Simulation summary

TaTeS (#11) | r2SCAN+D4 | shear elastic modulus 19 GPa | tensile modulus 48 GPa
LaKSiSe4 (#4) | r2SCAN+rVV10 | crystal density 4.30 g/cm3 | E_hull (compound itself excluded from the hull) -43 meV atom⁻¹ | energy of cohesion 4.46 eV atom⁻¹
higher manganese silicide Mn4Si7 | PBEsol | magnetic moment per atom 0.00 μB/atom
Ca3FeAlSi3O12 (Ia-3), ion: Li, by: interstitial, directions: 1 | r2SCAN+U (on a learned potential's structures, which DFT didn't relax again where its forces were small, with any size correction from that potential's own relaxations) | diffusion barrier of interstitial lithium along the most favourable path 0.534 eV
BiErO3 (#73) | r2SCAN+rVV10 | crystal density 9.04 g/cm3 | E_hull (compound itself excluded from the hull) 73 meV atom⁻¹
Sr10O25P6 (#174) | HSE06 | ΔE_f -3.00 eV atom⁻¹
Al2Sn2O7 (C2/c) | r2SCAN | r2SCAN-calculated ε_inf 3.23
NaBaBO3 (C2/m) | r2SCAN | computed E_g 4.47 eV
Al4SbP3(100) slab (#38) | r2SCAN+rVV10 | specific surface energy 0.92 J/m^2
Na2SiTeO6 (#146) | DD-RSH-CAM | computed band gap energy E_g from DD-RSH-CAM 7.58 eV
Rh4Ca3Ge4 (#217) | r2SCAN | bulk modulus B 112 GPa
Na2CuAs (Cmcm) | HSE06 | computed E_g 1.27 eV